Simulation summary

Calculations on orthorhombic palladium silver copper sulfide (PdAgCuS₄) (space group #74) (3 GPa) with r2SCAN (remark: doubtful: the average over energy may be far from the value at the Fermi level itself, and can even change the other way) yield a DOS within ~0.4 eV of E_F of 0.425 states/eV per atom.